Calculated properties

Calculations on substitutional phosphorus on the selenium site (PSe) (site 1 of 4) in Sn₃HfSe₈ (space group P1̄, no. 2) (1-in-16 replacement) with vdW-DF-cx (remark: doubtful: it includes the strain energy of another functional's geometry) yield a substitutional energy of 1.92 eV.

With GGA-PBEsol, we obtain for substitutional germanium on the arsenic site (GeAs) (site 1 of 2) in In₈N₃As₅ (space group I4̄m2, no. 119) (1-in-10 replacement) a substitutional energy of 0.87 eV.

With MS-PBEl, we obtain for substitutional zirconium on the hafnium site (ZrHf) in AlB2-type HfB₂ (space group P6/mmm, no. 191) (1-in-8 replacement) (remark: doubtful: it includes the strain energy of another functional's geometry) a substitutional energy of 0.01 eV.

Calculations on substitutional silver on the iridium site (AgIr) (site 2 of 2) in Ir₆FeW (space group P4/mmm, no. 123) (1-in-24 replacement) with HSE06 hybrid DFT (remark: doubtful: it includes the strain energy of another functional's geometry) yield a substitutional energy of 1.94 eV.

With HSE06 hybrid DFT, we obtain for substitutional titanium on the scandium site (TiSc) in InRuZrSc (space group P4mm, no. 99) (1-in-8 replacement) (remark: doubtful: it includes the strain energy of another functional's geometry) a substitutional energy of 0.82 eV.

Calculations on substitutional lead on the silver site (PbAg) (6-fold site) in Bi₂Ag₂Ba (space group P1̄, no. 2) (1-in-12 replacement) with HSE06 hybrid DFT yield a substitutional energy of 0.56 eV.

With PET-OMat-S (machine-learned potential), we obtain for Fe substituting for Pd in Mg3Pd3In (space group R-3m) (1 in 12) a substitutional energy of 2.21 eV.

With r²SCAN+rVV10, we obtain for substitutional boron on the carbon site (BC) in Y₂CN₂O₂ (space group P6₃/mmc, no. 194) (1-in-6 replacement) a substitutional energy of 1.07 eV.

Calculations on Ga substituting for Si in MoIrSi (space group Pnma) (1 in 8) with HSE06 hybrid DFT yield a substitutional energy of 1.45 eV.

With HSE06 hybrid DFT, we obtain for substitutional bismuth on the tellurium site (BiTe) (site 1 of 2) in Hg₃Cd₃S₄Te₂ (space group P3m1, no. 156) (1-in-6 replacement) (remark: doubtful: it includes the strain energy of another functional's geometry) a substitutional energy of 1.40 eV.

Calculations on Pt substituting for Rh in NbRhSi (space group Pnma) (1 in 8) with HSE06 hybrid DFT (remark: doubtful: it includes the strain energy of another functional's geometry) yield a substitutional energy of 0.16 eV.

Calculations on substitutional hafnium on the aluminum site (HfAl) in B2 AlRu (space group Pm3̄m, no. 221) (1-in-16 replacement) with HSE06 hybrid DFT yield a substitutional energy of -0.53 eV.

Calculations on substitutional antimony on the germanium site (SbGe) (site 6 of 8) in ordered GeS₀.₁₂₅Se₀.₆₂₅Te₀.₂₅ (space group Pm, no. 6) (1-in-16 replacement) with SCAN (remark: doubtful: it includes the strain energy of another functional's geometry) yield a substitutional energy of 0.76 eV.

Calculations on Mo substituting for Ti in TiNb2Cu (space group P4mm) (1 in 8) with rVV10 (remark: doubtful: it includes the strain energy of another functional's geometry) yield a substitutional energy of 0.34 eV.

With HSE06 hybrid DFT, we obtain for C substituting for O (site 2 of 4) in α-Cu3V2O8 (space group P-1) (1 in 16) (remark: doubtful: it includes the strain energy of another functional's geometry) a substitutional energy of 5.08 eV.

Calculations on substitutional niobium on the vanadium site (Nb_V) in MoV₃Ta₂ (space group R3̄m, no. 166) (1-in-12 replacement) with r2SCAN meta-GGA yield a substitutional energy of 0.60 eV.